Computed values

(11-20) CuGaZr surface (P-6m2, #187), 6.2 Å film; DFT-LDA; DOS within ~0.2 eV of EF: 0.810 states/eV per atom
(010) sodium ozonide surface (Imm2, #44), 13.5 Å film; DFT-LDA (remark: doubtful: it includes the strain energy of another functional's geometry); E_surf: 0.69 J m-2